[r2SCAN] monoclinic Na2AlBS4 (C2): atomic volume = 19.4 Å^3/atom